formula & space group & functional & calculated band gap [eV] & measured \\
\hline
Sr2Ta2O7 & C2/m & GW (G₀W₀@r²SCAN) & 6.17 & Sr2Ta2O7 (Cmcm): band gap 4.5 eV \\